At the r2SCAN+rVV10//rev-vdW-DF2 level, the reaction HCOOH* → HCOO* + H* on Mo(110) precovered with 2.3 (EtCp) per nm² (1.75 nm² cell) (remark: the same calculation in rev-vdW-DF2 missed its lab check on clean surfaces' barriers) shows a reaction barrier measured from the adsorbed reactant of 0.42 eV and a reverse activation barrier from the separately adsorbed products of 1.93 eV.
At the r2SCAN+rVV10//rev-vdW-DF2 level, the elementary step cyclo[C(CHO)CHCHCHCH]* → cyclo[C(CO)CHCHCHCH]* + H* on the Ir(100) surface (remark: the same calculation in rev-vdW-DF2 missed its lab check) shows a reaction barrier measured from the adsorbed reactant of 0.65 eV.
At the rev-vdW-DF2 level, the reaction Al(CH3)Cl* → AlCl* + CH3* on Co(0001) (remark: this method missed its lab check) shows a reaction barrier measured from the adsorbed reactant of 0.38 eV.
At the RPBE//rev-vdW-DF2 level, Zr(C₂H₅)Cl₃* dissociation to Zr(C₂H₄)Cl₃* + H* on the (110) face of Al-terminated D0₂₃ (ZrAl3-type) ZrAl₃ (remark: the barrier may be too low, as DFT didn't follow the whole path) shows a reaction barrier measured from the adsorbed reactant of 0.61 eV.
According to rev-vdW-DF2, SiH₂Cl₂* → SiH₂Cl* + Cl* on the Ni-terminated (100) surface of δ-Ni₂Si (b < a < c setting) with 5.7 CO/nm² preadsorbed (A = 1.05 nm²) (remark: this method missed its lab check on clean surfaces' barriers; the layer rearranges into a higher form than its reference, and a lower one may exist; an adsorbed state may be short-lived; the barrier may be too high, as the path starts above the reactants' lowest state; the saddle has no imaginary mode on a rigid slab; the barrier may be too low, as DFT didn't follow the whole path) has a reaction barrier measured from the adsorbed reactant of 0.98 eV.
According to RPBE//rev-vdW-DF2, the elementary step Ti(CH₃)Cl₃* ⟶ TiCl₃* + CH₃* on Al₃Ti(110) (Al termination) precovered with 3.6 CH₃CH(CH₂)CH₃/nm² (A = 1.4 nm²) (remark: the barrier may be too high, as the path starts above the reactants' lowest state; the layer rearranges into a higher form than its reference, and a lower one may exist; a lower path may have been missed; DFT didn't follow the whole path; the reactant is unbound in this method, so this means little) has a reaction barrier measured from the adsorbed reactant of 2.47 eV.
At the RPBE//rev-vdW-DF2 level, the reaction Rh(CH2CHCHCH2)(Cp)* → Rh(CH2CHCCH2)(Cp)* + H* on Rh(111) precovered with 7.6 CO per nm² (A = 1.57 nm²) (remark: an adsorbate's ring lies on the surface, and has nearly left its metal; the reactant is unbound in this method, so this means little) shows a reaction barrier measured from the adsorbed reactant of 1.58 eV.
According to optB88-vdW//rev-vdW-DF2, the reaction Ti(CH3CH(CH3)O)2* → Ti(CH3CH(CH3)O)(CH3C(CH3)O)* + H* on Si/Ti-terminated C54-TiSi2(131) (axes a < b < c) (remark: the same calculation in rev-vdW-DF2 missed its lab check; the barrier may be too low, as DFT didn't follow the whole path) has a reaction barrier measured from the adsorbed reactant of 0.99 eV.
At the optB88-vdW//rev-vdW-DF2 level, the reaction Ru(EtCp)(dmpd)* → Ru(cyclo[C(CH2CH3)CCHCHCH])(dmpd)* + H* on Ru(10-15) precovered with 1.2 dmpd per nm² (1.69 nm² cell, dmpd: 2,4-dimethylpentadienyl) (remark: the same calculation in rev-vdW-DF2 missed its lab check on clean surfaces' barriers) shows a reaction barrier measured from the adsorbed reactant of 0.33 eV and an E_TS − E(gas-phase reactant) of -1.80 eV.
According to RPBE//rev-vdW-DF2, the Si₃H₈* → SiH₃SiHSiH₃* + H* step on Si-terminated t-MoSi₂(112) at a N(CH₃)₂ precoverage of 4.0 nm⁻² (A = 1.24 nm²) (remark: the reactant is unbound in this method, so this means little) has a reaction barrier measured from the adsorbed reactant of 2.31 eV.
According to optB88-vdW//rev-vdW-DF2, the reaction Mo(OH)Cl4* → MoOCl4* + H* on Si-terminated Mo5Si3(110) (remark: the same calculation in rev-vdW-DF2 missed its lab check) has a reaction barrier measured from the adsorbed reactant of 0.83 eV.
At the r2SCAN+rVV10//rev-vdW-DF2 level, the reaction CuI* → Cu* + I* on Al/Cu-terminated θ-CuAl2(101) (remark: the same calculation in rev-vdW-DF2 missed its lab check) shows a reaction barrier measured from the adsorbed reactant of 0.05 eV and an E_TS − E(gas-phase reactant) of -3.80 eV.
At the rev-vdW-DF2 level, CH₂C(CH₂)N* → CH₂C(CH)N* + H*, Al/Cu-terminated η2-CuAl(001), axes b < c < a (remark: this method missed its lab check) shows a reaction barrier measured from the adsorbed reactant of 2.01 eV.
According to optB88-vdW//rev-vdW-DF2, the dissociation of adsorbed Hf(NH3)F2 into adsorbed Hf(NH2)F2 and H on the Hf/N-terminated HfN(100) surface (remark: the same calculation in rev-vdW-DF2 missed its lab check; the barrier may be too low, as DFT didn't follow the whole path) has a reaction barrier measured from the adsorbed reactant of 0.58 eV.
At the optB88-vdW//rev-vdW-DF2 level, the HfSi(210) surface reaction SiBrI* → SiI* + Br* (Si-terminated slab, cell edges b < c < a) (remark: the same calculation in rev-vdW-DF2 missed its lab check) shows a reaction barrier measured from the adsorbed reactant of 0.08 eV.
According to RPBE//rev-vdW-DF2, the reaction SiH₃N(CH₃)₂* → N(CH₃)₂* + SiH₃* on Co/Si-terminated CoSi(100) precovered with 3.4 CO per nm² (A = 1.17 nm²) (remark: an adsorbed state may be short-lived; it may split as it lands; only an estimate, as no saddle converged) has a reaction barrier measured from the adsorbed reactant of 1.15 eV.
At the RPBE//rev-vdW-DF2 level, the elementary step SiCl₄* → SiCl₃* + Cl* on the Si termination of Mo₃Si(110) at 16.3 nm⁻² O precoverage (A = 1.35 nm²) (remark: the surface itself rearranges; the layer rearranges into a lower form than its reference; the barrier may be too high, as the path starts above the reactants' lowest state; counts from the reactant's rearranged layer; the top may be too high, as its layer is in a higher form than the reactant's; the search may have missed a lower arrangement of the layer; may include a further rebuilding of the surface; the barrier may be too low, as DFT didn't follow the whole path; a lower path may have been missed; the reactant is unbound in this method, so this means little) shows a reaction barrier measured from the adsorbed reactant of 1.84 eV.
According to RPBE//rev-vdW-DF2, detachment of the C(CH₂)CHCHCHCH ring from Pt(cyclo[C(CH₂)CHCHCHCH])(CH₃)₃* on Pt(111), with the ring and Pt(CH₃)₃ both remaining adsorbed (remark: an adsorbate's ring lies on the surface, and has nearly left its metal) has a reaction barrier measured from the adsorbed reactant of 0.00 eV.
At the rev-vdW-DF2 level, the surface reaction CH₃C(CH₂)OH_ads → CH₃C(CH)OH_ads + H_ads on RuAl(110), Al/Ru termination (remark: this method missed its lab check) shows a reaction barrier measured from the adsorbed reactant of 0.16 eV and an E_TS − E(gas-phase reactant) of -1.25 eV.
According to RPBE//rev-vdW-DF2, the reaction AlH2(Cp)* → AlH2* + (Cp)* on Al/Co-terminated CoAl(110) (remark: an adsorbate's ring lies on the surface, and has nearly left its metal; the program warned about an electronic state) has a reaction barrier measured from the adsorbed reactant of 0.48 eV.
At the RPBE//rev-vdW-DF2 level, the reaction SiH3N(CH3)2* → SiH2N(CH3)2* + H* on Si-terminated CoSi2(111) precovered with 1.8 PF3 per nm² (1.12 nm² cell) (remark: the reactant is unbound in this method, so this means little) shows a reaction barrier measured from the adsorbed reactant of 0.50 eV.
At the rev-vdW-DF2 level, the reaction Ni(dmap)2* → Ni(CH3N(CH3)CH2C(CH3)O)(dmap)* + H* on Ni/Si-terminated NiSi(111) precovered with 3.9 I per nm² (1.54 nm² cell, dmap: 1-dimethylamino-2-propoxide) (remark: this method missed its lab check on clean surfaces' barriers; the saddle has no imaginary mode on a rigid slab) shows a reaction barrier measured from the adsorbed reactant of 2.22 eV.
According to rev-vdW-DF2, the reaction Si2H6* → 2 SiH3* on Si-terminated IrSi(011) (axes b < a < c) precovered with 5.1 F per nm² (A = 1.57 nm²) (remark: this method missed its lab check on clean surfaces' barriers; an adsorbed state may be short-lived; it may split as it lands; only an estimate, as no saddle converged; further bonds break past the saddle) has a reaction barrier measured from the adsorbed reactant of 0.65 eV.
At the r2SCAN+rVV10//rev-vdW-DF2 level, AlCl₃(ads) → AlCl₂(ads) + Cl(ads) on acac-precovered (2.4 nm⁻²) Al/Ni-terminated NiAl(110) (1.64 nm² cell, acac: acetylacetonate) (remark: the same calculation in rev-vdW-DF2 missed its lab check on clean surfaces' barriers; the saddle has no imaginary mode on a rigid slab) shows a reaction barrier measured from the adsorbed reactant of 0.13 eV and an E_TS − E(gas-phase reactant) of -1.79 eV.